Simulation summary

* Sn3IrS8 [C2/m], at 600 K: r²SCAN+rVV10 (remark: metallic, and in good metals electrons carry most of the heat; the lattice part leaves out scattering by electrons, so may be too high) κ_lat (a axis) 6.1 W/(m·K), κL along b 5.9 W/(m·K), κ_lat (c axis) 3.9 W/(m·K)
* BaGe(BO3)2 [R-3], at 600 K: r2SCAN meta-GGA median heat-carrier speed in the least thermally conductive direction 2.0 km s⁻¹, median lifetime of heat-carrying phonons along the direction of lowest thermal conductivity 7.9 ps
* aurous chloride [I41/amd], holes in the valence band: HSE06+SOC S at carrier concentration 1e+18 cm⁻³ and T = 600 K 533 uV/K, S at carrier concentration 1e+19 cm⁻³ and T = 600 K 338 uV/K, S at carrier concentration 1e+20 cm⁻³ and T = 600 K 164 uV/K, S at carrier concentration 1e+21 cm⁻³ and T = 600 K 66 uV/K
* barium aluminum tantalate [R-3m], at 300 K: r2SCAN meta-GGA κ_lat (a axis) 4.7 W/(m·K), κL along b 4.7 W/(m·K), κ_lat (c axis) 5.7 W/(m·K)